According to r2SCAN ΔSCF on r2SCAN+rVV10 geometries, a surface Ge atom (bonded to H and 2 Ge, and to F of the adsorbate; 1.5 Å below the adsorbate-free surface's top heavy atom) beside reacted XeF2 (split into Xe (with no bond to the surface) and 2 × F (on Ge)) on Ge(100)-(2×1), with one OH and one H on each dimer, and every OH on the same side of the row (coverage 0.78 per nm²) (remark: its lab check passed, but had no case like this; a 3p hole stands in for the 3d one; other products may be lower) has a Ge 3d5/2 binding energy (referenced to the vacuum level of the adsorbate-free surface, calibrated to one measured line) of 34.73 eV, a Ge 3d5/2 BE shift from the substrate signal of 0.89 eV, an initial-state part of BE(Ge 3d5/2) − BE(substrate Ge 3d5/2) of 0.37 eV and a final-state (screening) contribution to the Ge 3d5/2 binding energy shift from the substrate line of 0.52 eV.
According to PBEsol ΔSCF on r2SCAN+rVV10 geometries, a Ge atom (in GeH3; bonded to 3 H, and to Pt of the surface) of the adsorbed product of the step GeH4 → GeH3* + H* on bare (111)-oriented platinum surface (surface coverage 0.94 nm⁻²) (remark: its lab check passed, but had no case like this; the program warned about the relaxation's electronic state; a 3p hole stands in for the 3d one; the product may have lower forms) has a Ge 3d5/2 binding energy (referenced to the Fermi level, calibrated to one measured line) of 28.84 eV.